formula	theory	calculated band gap [eV]	experiment
zinc-blende BeSe	GW (G0W0@PBE)	3.77	band gap 4.3 eV (adamantine, 300 K)